First-principles data

According to r²SCAN+U, Mn4GaGeW2O12 (space group P-1) has a density of 7.30 g/cm³ and an energy above competing phases of 105 meV/atom.

According to r²SCAN, BaCu4N2 (space group P-1) (non-spin-polarized) has a density of 6.55 g/cm³, a cohesive energy of 4.03 eV/atom and a states at Fermi level of 0.409 per eV per atom.

According to r²SCAN, SrAg2S2 (space group I4_1/amd) has a density of 5.11 g/cm³, an energy above competing phases of 5 meV/atom and a cohesive energy of 3.74 eV/atom.

At the r²SCAN level, SrSnGeO5 (space group Pbam) shows a density of 5.83 g/cm³ and a cohesive energy of 5.13 eV/atom.